First-principles data

r2SCAN+rVV10 and r2SCAN predicts that SnH$_5$C$_2$PO$_3$ (Cc) has a strongest infrared line wavenumber of 961 cm⁻¹, a maximum IR mode intensity of 764 km/mol, a total infrared intensity of 4148 km/mol and a maximum polar LO phonon wavenumber of 3101 cm⁻¹.
r2SCAN meta-GGA predicts that CuGa(SO4)2 (C2/m) has a strongest infrared line wavenumber of 1058 cm⁻¹, a maximum IR mode intensity of 2411 km/mol, a total infrared intensity of 8182 km/mol and a maximum polar LO phonon wavenumber of 1271 cm⁻¹.
r2SCAN meta-GGA gives ScSeS (P$\bar{1}$) a strongest infrared line wavenumber of 231 cm⁻¹, a maximum IR mode intensity of 592 km/mol, a total infrared intensity of 1760 km/mol and a maximum polar LO phonon wavenumber of 358 cm⁻¹.
r2SCAN meta-GGA predicts that YSnF7 (P21) has a strongest infrared line wavenumber of 563 cm⁻¹, a maximum IR mode intensity of 372 km/mol, a total infrared intensity of 2581 km/mol and a maximum polar LO phonon wavenumber of 646 cm⁻¹.
r2SCAN+U and HSE06 gives Co$_5$RhO$_8$ (R$\bar{3}$m) a strongest infrared line wavenumber of 562 cm⁻¹, a maximum IR mode intensity of 3160 km/mol, a total infrared intensity of 7050 km/mol and a maximum polar LO phonon wavenumber of 709 cm⁻¹.
r2SCAN+rVV10 and r2SCAN gives BaCa3Te4 (P63/mmc) a strongest infrared line wavenumber of 157 cm⁻¹, a maximum IR mode intensity of 1175 km/mol, a total infrared intensity of 1890 km/mol and a maximum polar LO phonon wavenumber of 219 cm⁻¹.
r2SCAN+rVV10 and r2SCAN predicts that orthorhombic C5H9DyN2O8 (C222_1, orthorhombic) has a strongest infrared line wavenumber of 1625 cm⁻¹, a maximum IR mode intensity of 1611 km/mol, a total infrared intensity of 14497 km/mol and a maximum polar LO phonon wavenumber of 3481 cm⁻¹.
r2SCAN+U and HSE06 gives Sr2CoWO6 (P-1) a strongest infrared line wavenumber of 610 cm⁻¹, a maximum IR mode intensity of 1409 km/mol, a total infrared intensity of 10242 km/mol and a maximum polar LO phonon wavenumber of 766 cm⁻¹.
r2SCAN+rVV10 and r2SCAN predicts that Ca5GeSe6 (C2/m) has a strongest infrared line wavenumber of 196 cm⁻¹, a maximum IR mode intensity of 802 km/mol, a total infrared intensity of 4236 km/mol and a maximum polar LO phonon wavenumber of 265 cm⁻¹.
r2SCAN+U and HSE06 gives Mo$_2$Si$_4$O$_7$(PO$_4$)$_4$ (P$\bar{1}$) a strongest infrared line wavenumber of 1011 cm⁻¹, a maximum IR mode intensity of 5388 km/mol, a total infrared intensity of 32384 km/mol and a maximum polar LO phonon wavenumber of 1289 cm⁻¹.
r2SCAN and HSE06 gives α-europium(II) metaborate a strongest infrared line wavenumber of 1394 cm⁻¹, a maximum IR mode intensity of 2969 km/mol, a total infrared intensity of 6268 km/mol and a maximum polar LO phonon wavenumber of 1591 cm⁻¹.
r2SCAN+rVV10 and r2SCAN gives Pd$_3$V$_2$S$_8$ (P$\bar{3}$m1) a strongest infrared line wavenumber of 575 cm⁻¹, a maximum IR mode intensity of 987 km/mol, a total infrared intensity of 1177 km/mol and a maximum polar LO phonon wavenumber of 589 cm⁻¹.
r2SCAN+U and HSE06 predicts that SrNiF$_4$ (Cmc2$_1$) has a strongest infrared line wavenumber of 252 cm⁻¹, a maximum IR mode intensity of 219 km/mol, a total infrared intensity of 1270 km/mol and a maximum polar LO phonon wavenumber of 535 cm⁻¹.
PBEsol+U predicts that GeVO4 (Cmmm) has a strongest infrared line wavenumber of 399 cm⁻¹, a maximum IR mode intensity of 2927 km/mol, a total infrared intensity of 8858 km/mol and a maximum polar LO phonon wavenumber of 793 cm⁻¹.
r2SCAN+rVV10 and r2SCAN gives C$_2$H$_8$NNaO$_6$P$_2$ (P$\bar{1}$) a strongest infrared line wavenumber of 2782 cm⁻¹, a maximum IR mode intensity of 4456 km/mol, a total infrared intensity of 16625 km/mol and a maximum polar LO phonon wavenumber of 3273 cm⁻¹.
r2SCAN meta-GGA predicts that Cs$_2$SiF$_6$ (cesium hexafluorosilicate) (Fm$\bar{3}$m) has a strongest infrared line wavenumber of 718 cm⁻¹, a maximum IR mode intensity of 1576 km/mol, a total infrared intensity of 2064 km/mol and a maximum polar LO phonon wavenumber of 773 cm⁻¹.
r2SCAN+rVV10 and r2SCAN gives In$_3$AsS$_3$ (Cm) a strongest infrared line wavenumber of 287 cm⁻¹, a maximum IR mode intensity of 350 km/mol, a total infrared intensity of 2099 km/mol and a maximum polar LO phonon wavenumber of 367 cm⁻¹.
r2SCAN+rVV10 and HSE06 gives C$_6$H$_4$CuN$_6$O$_4$ (C2/m) a strongest infrared line wavenumber of 1301 cm⁻¹, a maximum IR mode intensity of 1006 km/mol, a total infrared intensity of 5712 km/mol and a maximum polar LO phonon wavenumber of 3276 cm⁻¹.
r2SCAN meta-GGA gives SrAg$_2$O$_2$ (I4$_1$/amd) a strongest infrared line wavenumber of 513 cm⁻¹, a maximum IR mode intensity of 771 km/mol, a total infrared intensity of 2116 km/mol and a maximum polar LO phonon wavenumber of 596 cm⁻¹.
r2SCAN+rVV10 and r2SCAN gives BaGa$_2$Se$_2$S$_2$ (Cccm) a strongest infrared line wavenumber of 287 cm⁻¹, a maximum IR mode intensity of 712 km/mol, a total infrared intensity of 1763 km/mol and a maximum polar LO phonon wavenumber of 366 cm⁻¹.
r2SCAN and HSE06 predicts that Ba$_7$Ta$_3$O$_{15}$ (P1) has a strongest infrared line wavenumber of 297 cm⁻¹, a maximum IR mode intensity of 1213 km/mol, a total infrared intensity of 20987 km/mol and a maximum polar LO phonon wavenumber of 804 cm⁻¹.
r2SCAN meta-GGA gives LiCa4B3N6 (Im-3m) a strongest infrared line wavenumber of 1762 cm⁻¹, a maximum IR mode intensity of 4864 km/mol, a total infrared intensity of 10956 km/mol and a maximum polar LO phonon wavenumber of 1795 cm⁻¹.
r2SCAN meta-GGA predicts that Ti$_3$Pt$_4$Sb$_4$ (I$\bar{4}$2m) has a strongest infrared line wavenumber of 239 cm⁻¹, a maximum IR mode intensity of 790 km/mol, a total infrared intensity of 2240 km/mol and a maximum polar LO phonon wavenumber of 276 cm⁻¹.
r2SCAN meta-GGA gives CaMg$_4$S$_5$ (C2/m) a strongest infrared line wavenumber of 207 cm⁻¹, a maximum IR mode intensity of 1075 km/mol, a total infrared intensity of 5460 km/mol and a maximum polar LO phonon wavenumber of 400 cm⁻¹.
r2SCAN+rVV10 and r2SCAN gives γ-palladium(II) chloride (P2$_1$/c) a strongest infrared line wavenumber of 335 cm⁻¹, a maximum IR mode intensity of 69.9 km/mol, a total infrared intensity of 123 km/mol and a maximum polar LO phonon wavenumber of 346 cm⁻¹.
r2SCAN meta-GGA gives orthorhombic magnesium silicon nitride a strongest infrared line wavenumber of 850 cm⁻¹, a maximum IR mode intensity of 568 km/mol, a total infrared intensity of 4314 km/mol and a maximum polar LO phonon wavenumber of 1036 cm⁻¹.
r2SCAN meta-GGA predicts that Lu$_4$Zr$_3$O$_{12}$ (P1) has a strongest infrared line wavenumber of 369 cm⁻¹, a maximum IR mode intensity of 2186 km/mol, a total infrared intensity of 18831 km/mol and a maximum polar LO phonon wavenumber of 725 cm⁻¹.
r2SCAN+rVV10 and HSE06 gives C$_4$H$_{12}$Cl$_2$FeO$_4$ (P2$_1$/c) a strongest infrared line wavenumber of 3448 cm⁻¹, a maximum IR mode intensity of 4007 km/mol, a total infrared intensity of 9436 km/mol and a maximum polar LO phonon wavenumber of 3498 cm⁻¹.
r2SCAN+U and HSE06 gives ScAlV$_2$O$_6$ (P1) a strongest infrared line wavenumber of 477 cm⁻¹, a maximum IR mode intensity of 1726 km/mol, a total infrared intensity of 10143 km/mol and a maximum polar LO phonon wavenumber of 776 cm⁻¹.
r2SCAN+U and HSE06 gives NaLaFeWO$_6$ (P2$_1$) a strongest infrared line wavenumber of 341 cm⁻¹, a maximum IR mode intensity of 1197 km/mol, a total infrared intensity of 9981 km/mol and a maximum polar LO phonon wavenumber of 892 cm⁻¹.
r2SCAN meta-GGA gives LiSrP (P63/mmc) a strongest infrared line wavenumber of 131 cm⁻¹, a maximum IR mode intensity of 499 km/mol, a total infrared intensity of 1508 km/mol and a maximum polar LO phonon wavenumber of 447 cm⁻¹.
r2SCAN+rVV10 and r2SCAN predicts that BaTe3 (P-421m) has a strongest infrared line wavenumber of 84 cm⁻¹, a maximum IR mode intensity of 182 km/mol, a total infrared intensity of 579 km/mol and a maximum polar LO phonon wavenumber of 167 cm⁻¹.